DFT results

| crystal | space group | case | method | remark | DOS near EF (about ±0.4 eV) [states/eV per atom] |
|---|---|---|---|---|---|
| Mg5Zn3 | C2/m | Au substituting for Zn (next to 8 Mg and 4 Zn), 1 in 12 | LDA (VWN) | doubtful | 0.323 |
| RuPtZnAl | F-43m | neutral Al vacancy, 32-atom cell | r²SCAN+SOC | - | 0.462 |
| ordered Sr4As0.5P2.5 | No. 82 | Ca-for-Sr substitution (Ca_Sr) (site 1 of 2), Ca doping level: 12.5% | r2SCAN meta-GGA | - | 0.832 |
| Sc4IrPt2Zn | No. 166 | neutral Sc vacancy (V_Sc) (8-fold site), 32-site supercell | HSE06 hybrid DFT | - | 0.333 |